{"compound": "TiW3Si8", "space_group": "P4/mmm", "method": "r2SCAN", "average volume per atom [Å3/atom]": 14}
{"compound": "CsAlTiO4", "space_group": "Pna21", "method": "r2SCAN+rVV10", "average volume per atom [Å3/atom]": 18}
{"compound": "LiGeS", "space_group": "P-3m1", "method": "r2SCAN", "average volume per atom [Å3/atom]": 20}
{"compound": "LiLuMg18Se16S4", "space_group": "P3m1", "method": "r2SCAN+rVV10", "average volume per atom [Å3/atom]": 20}
{"compound": "Ni3Be3P", "space_group": "R3m", "method": "r2SCAN", "average volume per atom [Å3/atom]": 10}
{"compound": "NbBe2C2", "space_group": "P-3m1", "method": "PBEsol", "average volume per atom [Å3/atom]": 8}
{"compound": "MgAl2GeN4", "space_group": "I-42m", "method": "r2SCAN", "average volume per atom [Å3/atom]": 11}
{"compound": "LaBi6Se2", "space_group": "P-3m1", "method": "r2SCAN+rVV10", "average volume per atom [Å3/atom]": 34}
{"compound": "MgSc3N3", "space_group": "I-43m", "method": "r2SCAN", "average volume per atom [Å3/atom]": 13}
{"compound": "Mg3TeO6", "space_group": "R-3", "method": "r2SCAN", "average volume per atom [Å3/atom]": 11}
{"compound": "YZr3B8", "space_group": "P6/mmm", "method": "r2SCAN", "average volume per atom [Å3/atom]": 11}
{"compound": "β-Nb2C", "method": "r2SCAN", "average volume per atom [Å3/atom]": 14}